DFT results

Crystal  Symmetry  System  Theory  Remark  net magnetic moment of the simulation cell (spin only) [Bohr magnetons]  max. atomic spin moment m_s [Bohr magnetons]
Zn3In2Ge3N8  Pm  neutral nitrogen vacancy (site 2 of 8), 32-site supercell  r²SCAN  doubtful  0.406  0.032